| Crystal | System | Functional | Remark | Frenkel–Kontorova width of a shear-type domain wall [nm] |
|---|---|---|---|---|
| 180°-twisted (antiparallel) HfSe2 bilayer whose stacking slides from AbC AcB to AbC BaC | sites lettered from the bottom, anions in capitals | r²SCAN+rVV10 | this method missed its lab check | 4.70 |